Crystal	Symmetry	Functional	Result
Cu6Zn8Al	R-3, #148	DFT (r2SCAN)	interband ε2 (3 eV) 13; interband ε2 (5 eV) 5.2
C12H14N2S6	P-1, #2	r²SCAN+rVV10	electrons per atom (filled shells, S 3p) 4.0; band centre from the valence band top (filled shells, S 3p) -2.56 eV
C12H24MnN10O10	P-1, #2	r²SCAN+rVV10	nearest neighbours (O–H) 0.98 Å; nearest neighbours (C–H) 1.08 Å; nearest neighbours (C–O) 1.23 Å; nearest neighbours (N–N) 1.31 Å; nearest neighbours (C–N) 1.33 Å; nearest neighbours (Mn–O) 2.14 Å
Y5Rh6In	Immm, #71	DFT (r2SCAN)	mean Bader basin volume (Y) 14.1 Å³; mean Bader basin volume (Rh) 23.6 Å³; mean Bader basin volume (In) 18.5 Å³